Simulation summary

* GaInPd₂Ca, thin film exposing the (100) face, thickness t ≈ 9 Å (ordered-cell indices), Sn substitution at the outermost Ga sites: HSE06 theoretical E_g 0.00 eV
* Pt₃Fe [P6₃/mmc]: HISS density of states within about 0.4 eV of the Fermi energy 0.285 states/eV per atom, maximum atom-resolved spin moment 3.897 μ_B [expt.: Pt3Fe (Cu3Au type, Pm-3m): ordered moment 3.3 μB (for Fe, 0 K, saturation moment)]
* PtSeTe [C2/m], point defect Sb_Te, 1 in every 12 substituted: PBEsol density of states within about 0.4 eV of the Fermi energy 0.347 states/eV per atom
* SrAu6Ge [R-3m], (10-10) surface, 9.9 Å film: HISS density of states within about 0.2 eV of the Fermi energy 0.250 states/eV per atom
* Mg5Zn3 [C2/m], Sn substituting for Zn (next to 8 Mg and 4 Zn), 1 in 12: PBEsol (remark: doubtful) substitution energy E_sub 0.09 eV
* Ru₃NbGe₂ [P4/mmm], (110)-oriented surface, 8.5-Å-thick slab: rev-vdW-DF2 (remark: doubtful: it includes the strain energy of another functional's geometry) surface energy 1.65 J m-2
* PtRh₂ScB [P4/mmm]: r2SCAN lattice parameter along the a axis 4.126 angstrom, c lattice constant 4.124 angstrom
* Ta₂TiSe₄ [C2/m], (110)-oriented surface, 13.1-Å-thick slab: r2SCAN work function 4.41 eV